DFT results

Task: estimate the HSE06 result for regular Si-O bonding site near the all-amorphous interface of HfO2 on SiO2 (1.3 Å into the amorphous SiO2 from interface 1, total charge 0, reaction: among the atoms of Si-O + HCl, a step that breaks Cl-H and forms O-H and Si-Cl) (remark: one path at one site in one model; a more direct path may be much lower; more than one step, with one saddle converged; not checked against measurements).
Answer: Ea (forward) 2.65 eV

Task: estimate the r2SCAN result for a near-interface As dangling-bond trap with Al, Ga and In back bonds (one of each) for Al2O3 on As-terminated In0.5Ga0.5As(001) (1.1 Å into the In0.5Ga0.5As from interface 1, the upper As-terminated (001) face of In0.5Ga0.5As against Al2O3, total charge 0, reaction: among the atoms of As-H + HF, a step that breaks As-H, Al-O and F-H and forms As-As, O-Al, O-Al, Al-O, Al-O and H-H) (remark: one path at one site in one model; a more direct path may be much lower; an end point may not be fully relaxed; may include a change elsewhere in the stack; not checked against measurements).
Answer: Ea (forward) 0.03 eV and activation energy of the reverse reaction 1.53 eV

Q: What does HSE06 give for a Ge3≡Ge• dangling bond near the GeO2/Ge(110) interface (0.9 Å into the Ge from interface 1, total charge 0, reaction: Ge• + H2 → Ge-H + H) (remark: one path at one site in one model; the released atom ends up bonded, not free; may include a change elsewhere in the stack; not checked against measurements)?
A: The Ea (forward) is 0.93 eV, the activation energy of the reverse reaction is 0.79 eV and the reaction energy is 0.14 eV.

Q: What does r2SCAN give for a Si3≡Si• dangling bond near the HfO2/Si(001) interface (0.7 Å into the Si from interface 2, the lower (001) face of Si against HfO2, total charge 0, reaction: Si-F + H2O → Si-OH + HF) (remark: one path at one site in one model; an end point may not be fully relaxed; more than one step, with one saddle converged; the path dips below its start; not checked against measurements)?
A: The Ea (forward) is 0.81 eV.

Task: estimate the HSE06 result for a near-interface O vacancy in a-SiO2/β-Ga2O3(-201) (6.1 Å into the β-Ga2O3 from interface 1, total charge +1, reaction: H in the O vacancy → the vacancy + H on a nearby anion) (remark: one path at one site in one model; not checked against measurements).
Answer: Ea (forward) 1.76 eV, activation energy of the reverse reaction 1.03 eV and reaction energy 0.73 eV

Task: estimate the HSE06 result for an O vacancy in the near-interface region of SiO2 on polar-face GaN (3.0 Å into the amorphous SiO2 from interface 1, the Ga face, (0001), of GaN against SiO2, total charge +1, reaction: Si-H-Si → Si-Si + H on a nearby anion) (remark: one path at one site in one model; not checked against measurements).
Answer: Ea (forward) 2.23 eV

Task: estimate the r2SCAN result for an unsaturated bond on a Ga atom bonded to three N atoms, close to the interface of SiO2 on the polar faces of Al0.25Ga0.75N (0.6 Å into the Al0.25Ga0.75N from interface 1, the metal face, (0001), of Al0.25Ga0.75N against SiO2, total charge 0, reaction: among the atoms of Ga• + HF, a step that breaks F-H and forms Al-F and O-H) (remark: one path at one site in one model; a more direct path may be much lower; an end point may not be fully relaxed; a doubtful saddle; no saddle lies above both ends; the climb out of an intermediate well exceeds this barrier; more than one step, with one saddle converged; not checked against measurements).
Answer: Ea (forward) 0.00 eV

Task: estimate the r2SCAN result for an O vacancy near the interface of SiO2 on the ±c polar faces of 4H-SiC (5.6 Å into the amorphous SiO2 from interface 2, the C face, (000-1), of 4H-SiC against SiO2, total charge 0, reaction: Si-Si + H2O → Si-OH + H-Si) (remark: one path at one site in one model; an end point may not be fully relaxed; not checked against measurements).
Answer: Ea (forward) 1.89 eV, activation energy of the reverse reaction 3.18 eV and reaction energy -1.29 eV

Q: What does r2SCAN give for a Si dangling bond (backed by three Si, a centre of the Pb family) near the interface of SiO2 on Si0.75Ge0.25(110) strained to Si (0.7 Å into the Si0.75Ge0.25 from interface 2, total charge -1, reaction: Si-H → H in one of that atom's back bonds) (remark: one path at one site in one model; a carrier stays in the bands, so the reacting atoms have another charge; the same calculation in HSE06 missed its lab check)?
A: The Ea (forward) is 1.92 eV.

Q: What does r2SCAN give for Si dangling-bond defect backed by Ge, O and Si, one each, near the interface of HfO2/SiO2 on Si0.5Ge0.5(001) strained to Si (0.7 Å into the Si0.5Ge0.5 from interface 1, the upper (001) face of Si0.5Ge0.5 against SiO2, total charge +1, reaction: Si-H + H in a bond of the channel → bare Si + H2) (remark: one path at one site in one model; the same calculation in HSE06 missed its lab check)?
A: The Ea (forward) is 0.79 eV, the activation energy of the reverse reaction is 0.72 eV and the reaction energy is 0.06 eV.

Q: What does HSE06 give for a Si3≡Si• dangling bond near the Al2O3/Si(001) interface (0.5 Å into the Si from interface 2, the lower (001) face of Si against Al2O3, total charge -1, reaction: Si-H + H in a bond of the channel → bare Si + H2) (remark: one path at one site in one model; the bonds that change differ from those named; this method missed its lab check)?
A: The Ea (forward) is 1.12 eV, the activation energy of the reverse reaction is 1.02 eV and the reaction energy is 0.11 eV.

Task: estimate the r2SCAN result for a Ge dangling bond (backed by three Ge) near the interface of HfO2 on Ge(001) (0.7 Å into the Ge from interface 2, the lower (001) face of Ge against HfO2, total charge 0, reaction: Ge-H + H2O → Ge-OH + H2) (remark: one path at one site in one model; may include a change elsewhere in the stack; not checked against measurements).
Answer: Ea (forward) 1.39 eV, activation energy of the reverse reaction 1.65 eV and reaction energy -0.25 eV

Task: estimate the r2SCAN result for a Si3≡Si• dangling bond near the HfSiO4/Si(001) interface (0.6 Å into the Si from interface 1, the upper (001) face of Si against HfSiO4, total charge 0, reaction: Si-H + HCl → Si-Cl + H2) (remark: one path at one site in one model; not checked against measurements).
Answer: Ea (forward) 0.41 eV, activation energy of the reverse reaction 1.18 eV and reaction energy -0.77 eV

Q: What does r2SCAN give for near-interfacial V_O in an amorphous Al2O3/SiO2 bilayer, both layers amorphous (0.5 Å into the amorphous SiO2 from interface 1, total charge +2, reaction: H in the O vacancy + H on a nearby anion → the vacancy + H2) (remark: one path at one site in one model; an end point may not be fully relaxed; not checked against measurements)?
A: The Ea (forward) is 1.48 eV.

Q: What does HISS give for an O-vacancy defect close to the Al2O3-on-GaSb(001) interface (GaSb termination: Ga) (0.2 Å into the amorphous Al2O3 from interface 1, the upper cation-terminated (001) face of GaSb against Al2O3, total charge +1, reaction: H in the O vacancy → the vacancy + H on a nearby anion) (remark: one path at one site in one model; not checked against measurements)?
A: The Ea (forward) is 2.07 eV.

Q: What does HSE06 give for an O vacancy near the interface of amorphous Al2O3 on β-Ga2O3(-201) (0.8 Å into the β-Ga2O3 from interface 2, total charge +1, reaction: H in the O vacancy → the vacancy + H on a nearby anion) (remark: one path at one site in one model; not checked against measurements)?
A: The Ea (forward) is 1.88 eV, the activation energy of the reverse reaction is 1.36 eV and the reaction energy is 0.52 eV.

Q: What does HISS give for near-interfacial V_O in an amorphous HfO2/Al2O3 bilayer, both layers amorphous (0.1 Å into the amorphous Al2O3 from interface 1, total charge 0, reaction: the O vacancy + H2 → 2 H on its cations) (remark: one path at one site in one model; the vacancy has moved by the start; more than one step, with one saddle converged; a lower spin state wasn't relaxed; not checked against measurements)?
A: The Ea (forward) is 1.04 eV.

Task: estimate the r²SCAN+rVV10 result for a regular Al-O bond near the interface of amorphous Al2O3 on SnO(001) (0.4 Å into the amorphous Al2O3 from interface 1, total charge 0, reaction: Al-O + HF → Al-F + H-O) (remark: one path at one site in one model; the bonds that change differ from those named; an end point may not be fully relaxed; may include a change elsewhere in the stack; more than one step, with one saddle converged; the path dips below its start; HSE06 and r2SCAN have different tops; not checked against measurements).
Answer: Ea (forward) 0.58 eV

Q: What does r2SCAN give for near-interfacial V_O in an amorphous HfO2/In3GaZn2O8 bilayer, both layers amorphous (2.0 Å into the amorphous In3GaZn2O8 from interface 2, total charge 0, reaction: the O vacancy + H2 → 2 H on its cations) (remark: one path at one site in one model; only one step of a longer route, starting from an intermediate; not checked against measurements)?
A: The Ea (forward) is 0.61 eV, the activation energy of the reverse reaction is 0.79 eV and the reaction energy is -0.18 eV.

Task: estimate the r2SCAN result for an O dangling bond (backed by one Si) near the interface of SiO2 on Si(111) (model 2) (0.7 Å into the amorphous SiO2 from interface 2, total charge 0, reaction: O-H → bare O + H in a nearby bond) (remark: one path at one site in one model; not checked against measurements).
Answer: Ea (forward) 2.73 eV, activation energy of the reverse reaction 0.75 eV and reaction energy 1.98 eV

Q: What does HISS give for an O dangling bond (backed by three Hf) near the interface of amorphous HfO2 on monolayer WS2 (1.8 Å into the amorphous HfO2 from interface 1, total charge 0, reaction: O-H + H′2 → O-H′ + HH′) (remark: one path at one site in one model; an end point may not be fully relaxed; more than one step, with one saddle converged; the path dips below its start; not checked against measurements)?
A: The Ea (forward) is 1.13 eV.

Q: What does HSE06 give for a Ge•(Si₂Ge) dangling bond near the relaxed Si0.5Ge0.5(001)/SiO2 boundary (0.5 Å into the Si0.5Ge0.5 from interface 2, total charge 0, reaction: Ge-H → H in one of that atom's back bonds) (remark: one path at one site in one model; this method missed its lab check)?
A: The Ea (forward) is 1.49 eV.

Task: estimate the r²SCAN+rVV10 result for a Ge•(Si₂Ge) dangling bond near the relaxed Si0.25Ge0.75(001)/SiO2 boundary (0.9 Å into the Si0.25Ge0.75 from interface 1, total charge 0, reaction: Ge-H + HF → Ge-F + H2) (remark: one path at one site in one model; an end point may not be fully relaxed; not checked against measurements).
Answer: Ea (forward) 1.74 eV, activation energy of the reverse reaction 0.91 eV and reaction energy 0.83 eV

Q: What does HISS give for nitrogen vacancy near the Al2O3/Al0.25Ga0.75N(0001) interface (4.0 Å into the Al0.25Ga0.75N from interface 1, the Ga face, (0001), of Al0.25Ga0.75N against Al2O3, total charge +1, reaction: the N vacancy + H2 → 2 H on its cations) (remark: one path at one site in one model; the H2 is bound to the site; the start is hardly a minimum; not checked against measurements)?
A: The Ea (forward) is 0.01 eV and the reaction energy is -2.03 eV.

Q: What does HSE06 give for an As dangling-bond defect (two Ga back bonds) in the near-interface region of the Al2O3/GaAs(001) stack with As-terminated GaAs (0.7 Å into the GaAs from interface 1, the upper As-terminated (001) face of GaAs against Al2O3, total charge 0, reaction: among the atoms of As-H + HF, a step that breaks As-H and F-H and forms As-As and H-H) (remark: one path at one site in one model; a more direct path may be much lower; the start was held apart, and is no minimum; a doubtful saddle; no saddle lies above both ends; not checked against measurements)?
A: The Ea (forward) is 0.00 eV.

Q: What does r2SCAN give for an O-vacancy defect near the Al2O3–4H-SiC(0001) interface (3.4 Å into the amorphous Al2O3 from interface 1, the Si face, (0001), of 4H-SiC against Al2O3, total charge +1, reaction: H in the O vacancy → the vacancy + H on a nearby anion) (remark: one path at one site in one model; may include a change elsewhere in the stack; more than one step, with one saddle converged; not checked against measurements)?
A: The Ea (forward) is 2.95 eV.

Task: estimate the RPBE result for a •N≡Ga2Al center near the Si3N4 interface with polar Al0.25Ga0.75N surfaces (0.9 Å into the Al0.25Ga0.75N from interface 2, the N face, (000-1), of Al0.25Ga0.75N against Si3N4, total charge 0, reaction: N-H + H′2 → N-H′ + HH′) (remark: one path at one site in one model; not checked against measurements).
Answer: Ea (forward) 2.05 eV, activation energy of the reverse reaction 2.05 eV and reaction energy 0.00 eV

Task: estimate the r²SCAN+rVV10 result for an O-vacancy defect close to the Al2O3-on-InP(001) interface (InP termination: In) (0.1 Å into the amorphous Al2O3 from interface 1, the upper cation-terminated (001) face of InP against Al2O3, total charge 0, reaction: the O vacancy + H2 → 2 H on its cations) (remark: one path at one site in one model; not checked against measurements).
Answer: Ea (forward) 0.91 eV

Task: estimate the HSE06 result for a near-interface N-Si2 dangling bond in the Si3N4/Si(001) system (1.6 Å into the amorphous Si3N4 from interface 1, total charge +1, reaction: N-H → bare N + H in a nearby bond) (remark: one path at one site in one model; the bonds that change differ from those named; a carrier stays in the bands, so the reacting atoms have another charge; not checked against measurements).
Answer: Ea (forward) 2.44 eV